Calculated properties

Task: estimate the HSE06 result for interstitial ruthenium (Ru$_\text{i}$) in monoclinic hafnium oxide (charge state +2, S = 1, approximately C$_{i}$ symmetry) (remark: the ground state is unsure).
Answer: net unpaired spin on all hafnium atoms combined -0.01 electrons, net unpaired spin on all oxygen atoms combined 0.37 electrons and net unpaired spin on all ruthenium atoms combined 1.64 electrons